Calculated properties

orthorhombic K₂UOS₃ (Immm, No. 71) by r²SCAN+rVV10 → splitting of the top two valence bands 0.41 eV
triclinic C₁₈H₁₄O₂S₂ (P1̄, No. 2) by r²SCAN+rVV10 → splitting of the top two valence bands 0.95 eV
Cs3Cd2GeBr9 (P-3m1) by r²SCAN+rVV10 → splitting of the top two valence bands 1.15 eV
trigonal CaMg₂FeH₈ (P3̄m1, No. 164) by r²SCAN → splitting of the top two valence bands 0.02 eV
Hf2ON2 (P2/c) by r²SCAN → splitting of the top two valence bands 0.00 eV
trigonal NaLiHfBr₆ (P3̄1c, No. 163) by r²SCAN+rVV10 → splitting of the top two valence bands 0.00 eV
triclinic Sr₆Ta₂O₁₁ (P1, No. 1) by r²SCAN → splitting of the top two valence bands 0.00 eV
trigonal Li₂CeI₆ (P3̄1m, No. 162) by r²SCAN+rVV10 → splitting of the top two valence bands 0.05 eV